{"compound": "transition state of the gas-phase reaction Ru(cyclo[CHCHCHCHN])(EtCp) + SiH(NH2)3 → RuH(cyclo[CHCHCHCHN]) + Si(NH2)3(cyclo[C(CH2CH3)CHCHCHCH])", "system": "singlet path; second reactant: a molecular model of a hydride on nitride; surface modeled: silicon nitride", "method": "ωB97X-D3(BJ)", "remark": "another of the model's groups binds in the highest saddle, which may lie too low", "interatomic distance R(Si-C) of the incipient bond [Å]": 2.33, "Mayer bond order of the forming Si-C bond": 0.52}
{"compound": "transition state of the gas-phase silylation Ni(CH2CHCH2)Cp + Si2H6 → Ni(SiH3)Cp + SiH3CH2CHCH2", "system": "singlet path", "method": "ωB97X-D3(BJ)", "interatomic distance R(Si-C) of the incipient bond [Å]": 2.05, "Mayer bond order of the forming Si-C bond": 0.68}
{"compound": "the second intermediate in the aqueous cleavage of the Si-C bond of Si(OH)3-CH2SiH3 (a cluster model of SiC or SiCO) by acid hydrolysis with H3O⁺", "system": "1 further explicit water, etchant at 1 mol/L, dissociative path; at this point: with the bond broken and nothing in its place", "method": "B3LYP-D4/C-PCM", "Si–C distance to the leaving group [Å]": 3.661}
{"compound": "gas-phase adduct of Ga(CH3)3 with SiH3N(CH3)2 preceding ligand exchange to Ga(N(CH3)2)(CH3)2 and SiH3CH3", "system": "singlet", "method": "ωB97X-D3(BJ)", "d(Si–C) for the bond formed by the reaction [Å]": 3.35, "MBO of the Si–C bond that forms in the reaction": 0.03}
{"compound": "transition state of the gas-phase reaction Al(CH3CH(CH3)O)(CH3)2 + SiH(NH2)3 → AlH(CH3CH(CH3)O)(CH3) + Si(CH3)(NH2)3", "system": "singlet path; second reactant: a molecular model of a hydride on nitride; surface modeled: silicon nitride", "method": "ωB97X-D3(BJ)", "remark": "another of the model's groups binds in the highest saddle, which may lie too low", "interatomic distance R(Si-C) of the incipient bond [Å]": 1.97, "Mayer bond order of the forming Si-C bond": 0.93}
{"compound": "the first transition state in the aqueous cleavage of the Si-C bond of Si(OH)3-CH2SiH3 (a cluster model of SiC or SiCO) by water (helped by ethylenediamine)", "system": "3 further explicit waters, etchant at 1 mol/L, associative path; at this point: Si-O forms and H transfer", "method": "B3LYP-D4/C-PCM", "Si–C distance to the leaving group [Å]": 1.879, "imaginary frequency magnitude [cm⁻¹]": 242, "silicon–oxygen separation along the forming bond [Å]": 1.959, "forming bond–leaving group bond angle [degrees]": 88}
{"compound": "gaseous SiMe(SiH3)⁺", "system": "doublet, cation of: methyl(silyl)silicon", "method": "ωB97X-D3(BJ)", "Si–C distance (center to ligand) [Å]": 1.833, "Si–Si separation [Å]": 2.387, "C-Si-Si angle (at the central atom) [degrees]": 120}
{"compound": "first intermediate in the aqueous cleavage of the Si-C bond of Si(OH)F2-CH2SiH3 (a cluster model of SiC or SiCO) by HF2⁻", "system": "3 further explicit waters, etchant at 1 mol/L, associative path; at this point: adduct", "method": "B3LYP-D4/C-PCM", "Si–C distance to the leaving group [Å]": 1.905}
{"compound": "the intermediate in the aqueous oxidation of the Si-C bond of Si(OH)3-CH2SiH3 (a cluster model of SiC or SiCO) by peracetic acid", "system": "3 further explicit waters, etchant at 1 mol/L, multistep oxidation; at this point: adduct", "method": "B3LYP-D4/C-PCM", "Si–C distance to the leaving group [Å]": 1.869}
{"compound": "the first transition state in the aqueous cleavage of the Si-C bond of Si(CH2SiH3)F2-CH2SiH3 (a cluster model of SiC or SiCO) by HF2⁻", "system": "3 further explicit waters, etchant at 1 mol/L, associative path; at this point: Si-F forms", "method": "B3LYP-D4/C-PCM", "Si–C distance to the leaving group [Å]": 1.851, "imaginary frequency magnitude [cm⁻¹]": 121, "silicon–fluorine separation along the forming bond [Å]": 2.297, "forming bond–leaving group bond angle [degrees]": 82}